Computed values

bare TiN(100), reaction iPrOH → C3H7O* + H* (by C-H scission, with the H going to the surface's N; iPrOH = isopropanol), 1.16 nm² cell by r2SCAN+rVV10 (remark: its electronic state is in doubt) → Bader charge of the reacting Ti atom at the transition state 1.87 e, Bader charge of the reacting N atom at the transition state -1.73 e, Bader charge of the reacting C atom at the transition state -0.34 e, Bader charge of the reacting H atom at the transition state 0.35 e